formula; method; remark; helper's saddle energy on nitride [eV]; helper's share of the nitride's rate; log10 of the nitride's etch rate in nm/min; log10 of the selectivity for nitride
HF with added CF₃CO₂H (3000 Pa, 200 °C); PBE-D3; the pressure is the additive's, beside 1,000 Pa of HF; -0.64; 0.96; 0.76; 5.14